[HSE06 on r2SCAN geometries] GeTe (space group R3m), polar rhombohedral structure, in shear on (0001) along [-12-10], other stresses relaxed (remark: the same calculation in r2SCAN missed its lab check; a rough estimate, from a coarse k-mesh; the functionals may not fail in the same way): theoretical shear strength estimated at the r2SCAN peak-stress strain = 0.97 GPa
[r2SCAN+rVV10] Mo(110) (clean surface), surface Mo atom (bonded to 10 Mo, and to Cl of the adsorbate; 0.1 Å above the adsorbate-free surface's top heavy atom; one of 2 alike) beside intact adsorbed SiMeCl3, 0.89 nm⁻² coverage (remark: at best metastable, as a reacted form is lower): lower end of the Mo–Mo bond-length range = 2.70 Å, longest Mo–Mo bond = 3.16 Å, r(Mo_surf–Cl_ads) = 2.72 Å